SiC [P63mc], single Shockley stacking fault (3,1) on (0001), 4H polytype, Zhdanov numbers counted towards the Si face, repeated every 50 Å
functional: HSE06 on r2SCAN geometries
computed band gap without the fault: 3.139 eV